First-principles data

MoWO5 (I4mm), at 3 GPa
functional: revPBE
density of states within about 0.2 eV of the Fermi energy: 0.393 states/eV per atom